Computed values

At the transition-state theory on ωB97M-V//r²SCAN+rVV10 with a CCSD(T) cluster correction level, the reaction Cl* + H* → HCl(g) (recombinative desorption) with one atom from each of two neighbouring top atoms that aren't dimerised (SiH-Cl and SiH-H) on Si(001)-(2×1) with all other surface sites capped by H (cell cross-section 2.36 nm² parallel to the surface) (remark: r2SCAN+rVV10 missed its lab check on barriers; a lower path may exist) shows a log10 of the rate constant of crossing the barrier in s⁻¹ (400 °C) of -4.4, a log10 of the rate constant of crossing the barrier in s⁻¹ (600 °C) of -0.4, a log10 of the rate constant of crossing the barrier in s⁻¹ (800 °C) of 2.1 and a log10 of the rate constant of crossing the barrier in s⁻¹ (1000 °C) of 3.8. At the transition-state theory on HSE06-D3(BJ)//r²SCAN+rVV10 level, the reaction Hf-O-H* + InMe3 → Hf-O-InMe2* + CH4 (next cycle's ligand exchange; following O-H* + HfCl4 → O-HfCl3* + HCl and then O-HfCl3* + H2O → O-HfCl2(OH)* + HCl and then O-HfCl2(OH)* + H2O → O-HfCl(OH)2* + HCl and then O-HfCl(OH)2* + H2O → O-Hf(OH)3* + HCl; the grafted Hf is bonded to one O and one OH of the surface) on hydroxylated (101) surface of α-cristobalite SiO2, 4.9 OH nm⁻², all single silanols (cell cross-section 1.63 nm² parallel to the surface) (remark: r2SCAN+rVV10 missed its lab check on barriers) shows a log10 of the rate constant of crossing the barrier in s⁻¹ (from the adsorbed state, 300 °C) of 7.0 and a log10 of the rate constant of crossing the barrier in s⁻¹ (from the adsorbed state, 400 °C) of 7.8. According to transition-state theory on rev-vdW-DF2//r²SCAN+rVV10, the reaction SnCl4(g) + H* → SnCl3* + HCl(g) (exchange with a surface group; the two bonds swap partners) at a surface Ge atom next to Si on (2×1) phase of H-covered Si(001) (cell cross-section 2.36 nm² parallel to the surface) (remark: not checked against measurements; a lower path may exist) has a log10 of the rate constant of crossing the barrier in s⁻¹ (from the adsorbed state, 800 °C) of 8.2 and a log10 of the rate constant of crossing the barrier in s⁻¹ (from the adsorbed state, 1000 °C) of 9.0.